Calculated properties

hexagonal Pt3In2 [P63/mmc, No. 194], Lu-on-In substitution (site 1 of 3), 1 in 16 | MVS | DOS near EF (about ±0.4 eV): 0.203 states/eV per atom
monoclinic Ca2RuSi2 [C2/m, No. 12] | PET-MAD-S 1.6 (machine-learned potential) | B0: 53 GPa
Na2PdCl6, neutral Na antisite on the Pd site in a sheet, 36-atom cell, from the pure elements | DFT-PBEsol | defect formation energy: 2.78 eV
monoclinic LaGaTeSe [Pm, No. 6] | DFT-PBEsol | B0: 57 GPa
Y2ScIrGa3SnGe [Pm] | DFT (LDA) | DOS near EF (about ±0.4 eV): 0.348 states/eV per atom
AgCl, (001) film, about 8 Å thick, with Rb for the outermost Ag | DFT (r2SCAN) | DOS near EF (about ±0.2 eV): 0.176 states/eV per atom
magnetite (Fe3O4), Zr-on-Fe substitution (4-fold site), 1 in 12 | DFT (r2SCAN) | DOS near EF (about ±0.4 eV): 0.447 states/eV per atom | electron spin polarization in an energy window around EF: -99.99 % | total spin magnetic moment of the cell: 50 Bohr magnetons | largest local magnetic moment (spin contribution): 3.894 Bohr magnetons
Sc3GeTe2 [C2/c], (010) surface, 18.1 Å film | r2SCAN+SOC | work function: 3.58 eV
hexagonal Ni5Si(10-10) surface [P-62m, No. 189], 3.7 Å film | DFT-PBEsol | calculated band gap Eg: 0.00 eV
ScCo4Sb2 [P42/mnm], (100) surface, 3.6 Å film | HSEsol | work function: 4.37 eV
tetragonal MnFe9Co2 [P4/mmm, No. 123], neutral vacant Fe site (site 1 of 4), 24-atom cell, from the pure elements | DFT-PBEsol | defect formation energy: 2.00 eV
monoclinic In2Al4N3P3 [Cm, No. 8], Se-on-P substitution (next to 2 Al and 2 In), 16.7% Se | optB86b-vdW | DOS near EF (about ±0.4 eV): 0.144 states/eV per atom
Hf2Ta3, (001) film, about 9 Å thick ({433} on the underlying cubic axes), with Ti for the outermost Hf | vdW-DF2 | work function: 3.29 eV
cubic Mg3ZnO4 [P-43m, No. 215], neutral Zn antisite on the Mg site, 32-atom cell, from the pure elements | hybrid DFT (HSE06) (remark: doubtful: it includes the strain energy of another functional's geometry) | defect formation energy: 2.31 eV
trigonal In5AlN5As [P3m1, No. 156], neutral O at an interstitial site, 36-atom cell | r2SCAN+D3(BJ)-ATM | calculated largest eigenvalue gap in the neighborhood of the Fermi level: 0.268 eV | calculated E_gap (HOMO-LUMO): 0.000 eV
Nb5Mo [Cmmm], (010) surface, 6.8 Å film | PBEsol+DMFT | largest paramagnetic-state d-shell local moment at long times: 0.157 Bohr magnetons | maximum short-time (τ = 0) d-shell moment: 1.778 Bohr magnetons | QP mass enhancement: 1.119
rhombohedral LaPdRh3Hg [R3m, No. 160] | MACE-MPA-0 (machine-learned potential) | V/N: 18.7 Å3/atom
orthorhombic BaMnF4 [Cmc21, No. 36] | hybrid DFT (HSE06) (remark: not the ground state) | net magnetization: 0.83 μB per atom
monoclinic Cs4RhO4(010) surface [C2/m, No. 12], 9.9 Å film | HISS | net magnetization: 0.33 μB per atom
CaHI, two-dimensional crystal | hybrid DFT (HSE06) | calculated largest eigenvalue gap in the neighborhood of the Fermi level: 4.878 eV | calculated E_gap (HOMO-LUMO): 4.878 eV
NbWMn4 [P-3m1] | PBEsol+DMFT | largest paramagnetic-state d-shell local moment at long times: 0.588 Bohr magnetons | maximum short-time (τ = 0) d-shell moment: 2.094 Bohr magnetons | QP mass enhancement: 1.440
cubic NbMnFeAl [F-43m, No. 216], neutral Al antisite on the Nb site, 32-atom cell | DFT-PBEsol | DOS near EF (about ±0.4 eV): 0.931 states/eV per atom | electron spin polarization in an energy window around EF: -55.40 % | total spin magnetic moment of the cell: 9.822 Bohr magnetons | largest local magnetic moment (spin contribution): 1.506 Bohr magnetons
monoclinic Y9CuPd23Au3 [Cm, No. 8] | rev-vdW-DF2 | DOS near EF (about ±0.4 eV): 0.474 states/eV per atom
tetragonal SrScAs [P4/nmm, No. 129] | PET-OMat-S (machine-learned potential) | elastic tensor component C44: 15.48 GPa | νH: 0.174 | longitudinal wave velocity of the polycrystalline aggregate: 3.394 km/s | vt (polycrystal): 2.132 km/s | θD from the mean sound velocity: 226.1 K